DFT results

* Pm-3m LaB6(111) on P63/mmc MgMoN2(10-10), fit 2: r²SCAN+rVV10 minimum atom–atom distance between film and substrate 2.11 Å, potential step due to the interface dipole 0.220 eV
* Pm-3m PdCu3(111) on R-3m Bi2Te3(0001): r²SCAN+rVV10 minimum atom–atom distance between film and substrate 2.70 Å, potential step due to the interface dipole 0.589 eV